First-principles data

Au2 Mg1 Sn2 Sr1 (#164); SevenNet-0 (machine-learned potential); shear modulus (Hill average) 10.86 GPa; Young's modulus (Hill average) 30.42 GPa; elastic constant C11 85.68 GPa; elastic constant C12 62.23 GPa; elastic constant C13 35.97 GPa; elastic constant C33 51.75 GPa
As2 Sb1 Sc6 Se3 (#12); PET-OMat-S (machine-learned potential); shear modulus (Hill average) 45.64 GPa; Young's modulus (Hill average) 114.7 GPa; Poisson's ratio (Hill average) 0.256; longitudinal speed of sound in a polycrystal 5.262 km/s; transverse speed of sound in a polycrystal 3.012 km/s; elastic Debye temperature 358.8 K